Calculated properties

(111) face of TiN with a complete NH adlayer in the bulk-continuation nitrogen sites, tricarbonyl(trimethylenemethane)ruthenium adsorbed, cell footprint 0.93 nm² by r2SCAN+rVV10 (remark: not checked against measurements) => molecular E_ads, negative for exothermic adsorption -0.51 eV
a-HfO2 with a surface OH coverage of 6.7 per nm², trimethylindium adsorbed on a full inhibitor layer of butanethiol (bound by BuSH + OH* → C4H9S* + H2O; 3.3 per nm²), less one molecule per cell,, cell footprint 1.19 nm² by optB88-vdW//r2SCAN+rVV10 (remark: not checked against measurements; one patch of a glass that a learned potential made) => molecular E_ads, negative for exothermic adsorption -1.07 eV